DFT results

Formula	Space group	Case	Functional	Result
tungsten	Im-3m	randomly placed Pt atoms on W sites, 3.0 per 100 lattice sites	GGA-PBEsol	d_min(Pt–Pt) 2.88 Å; smallest separation between any platinum atom and its nearest tungsten neighbour 2.68 Å; d_min(W–W) 2.64 Å
cobalt disilicide	Fm-3m	randomly placed Pt atoms on Co sites, 2.9 per 100 lattice sites, or 9% of the Co sites	GGA-PBEsol	d_min(Pt–Pt) 3.79 Å; smallest separation between any platinum atom and its nearest cobalt neighbour 3.74 Å; smallest separation between any platinum atom and its nearest silicon neighbour 2.43 Å; d_min(Co–Co) 3.71 Å; smallest separation between any cobalt atom and its nearest silicon neighbour 2.25 Å; d_min(Si–Si) 2.48 Å